ZrMo2SiC4 (#156) (+0.5% (11-20) biaxial strain) was studied in PET-OMAD-S (machine-learned potential), where its strain energy E_s equals 0.500 meV per atom and its mean in-plane stress (negative in compression) equals 1.326 GPa.

AgCuZnGeTe4 (#82) (+2% (001) biaxial strain) was studied in SevenNet-0 (machine-learned potential), where its strain energy E_s equals 2.483 meV per atom and its mean in-plane stress (negative in compression) equals 0.654 GPa.

Within PET-MAD-S 1.6 (machine-learned potential), FeMn3Ni3 (#160) (uniaxial [0001] strain of +1.6%, laterally clamped) is found to have a strain energy E_s of 3.936 meV per atom and a σ (uniaxial, tension positive) of 7.417 GPa.

Within GGA-PBEsol, SrZrSe3 (Pnma) (+1% uniaxial strain along [001], other dimensions held) is found to have a strain energy E_s of 0.620 meV per atom and a σ (uniaxial, tension positive) of 0.848 GPa.

Within PET-MAD-S 1.6 (machine-learned potential), Mg6SnSiNF (F-43m) (-2.4% uniaxial strain along [111], other dimensions held) is found to have a strain energy E_s of 4.054 meV per atom and a σ (uniaxial, tension positive) of -3.433 GPa.

CoNiFe6 (Cmmm) (+4.5% shear strain between [010] and [100]) was studied in PET-OMat-S (machine-learned potential), where its strain energy E_s equals 8.395 meV per atom and its shearing stress equals 5.232 GPa.

Within GFN1-xTB (tight binding), ordered Al0.5Ga1.5O3 (#146) (+3% biaxial (0001) strain at constant perpendicular cell length) is found to have a strain energy E_s of 19.38 meV per atom and a mean in-plane stress (negative in compression) of 9.353 GPa.

Within MACE-MPA-0 (machine-learned potential), RuFe2ZnC (P4/mmm) (+3.6% uniaxial strain along [001]) is found to have a strain energy E_s of 14.76 meV per atom and a σ (uniaxial, tension positive) of 10.95 GPa.

Within r²SCAN, Zr3Ir2Cu (#65) (-3% [001] uniaxial strain) (remark: doubtful) is found to have a strain energy E_s of 7.535 meV per atom.

SnBiSe3 (#148) (-1.6% (0001) biaxial strain) was studied in vdW-DF2, where its strain energy E_s equals 3.544 meV per atom and its mean in-plane stress (negative in compression) equals -1.058 GPa.

Within PET-OMat-S (machine-learned potential), YCoIn5 (#123) (+2.4% [001] uniaxial strain) is found to have a strain energy E_s of 3.454 meV per atom and a σ (uniaxial, tension positive) of 2.058 GPa.

Ti2MnIr2PdAl2 (#115) (+2.4% biaxial (001) strain at constant perpendicular cell length) was studied in MACE-MPA-0 (machine-learned potential), where its strain energy E_s equals 18.27 meV per atom and its mean in-plane stress (negative in compression) equals 7.890 GPa.

Ba2Ge2AsP3 (#5) (-1.6% [001] uniaxial strain) was studied in vdW-DF-C09, where its strain energy E_s equals 1.540 meV per atom and its σ (uniaxial, tension positive) equals -1.177 GPa.

Within MACE-MPA-0 (machine-learned potential), Fe2Co3Ga (#164) (+3% (0001) biaxial strain) is found to have a strain energy E_s of 28.07 meV per atom and a mean in-plane stress (negative in compression) of 12.07 GPa.

Within r²SCAN, HfScCu2Si2 (#11) (+2.4% (100) biaxial strain) (remark: doubtful) is found to have a strain energy E_s of 15.46 meV per atom.

Within SevenNet-0 (machine-learned potential), zircon-type lutetium orthovanadate (#141) (+0.5% [110] uniaxial strain) is found to have a strain energy E_s of 0.085 meV per atom and a σ (uniaxial, tension positive) of 0.406 GPa.